DFT results

[DFT-r2SCAN] Fe3Cr5S12 [P-1]: energy of formation = -0.83 eV per atom